tetragonal Fe2Co3Ag3 (P4mm, No. 99), at the lattice parameters of Fe2Co3Cu3 | DFT (LDA) | magnetic moment: 1.13 μB/atom
tetragonal perovskite PbVO3, -0.8% isotropic strain within the (110) plane | DFT (PBEsol) | magnetic moment: 0.20 μB/atom
tetragonal Fe2Co2N (P4/mmm, No. 123), -0.8% isotropic strain within the (001) plane | DFT (r2SCAN) | magnetic moment: 1.75 μB/atom
tetragonal HgBa2CoO4 (P4/mmm, No. 123), uniaxial [100] strain of -0.75% | DFT (PBEsol) | magnetic moment: 0.22 μB/atom
tetragonal CaPbRu2O6 (I-42m, No. 121), at the lattice parameters of SrPbRu2O6 | DFT (LDA) | magnetic moment: 0.17 μB/atom
tetragonal Fe2Co2PdNi (P4/mmm, No. 123) | DFT (PBEsol) | magnetic moment: 1.67 μB/atom
orthorhombic MnFePd3Ni3 (Pmmm, No. 47), uniaxial [010] strain of +0.8% | DFT (LDA) | magnetic moment: 1.19 μB/atom
orthorhombic SnNiBO4 (Cmce, No. 64) | PBE+U | magnetic moment: 0.00 μB/atom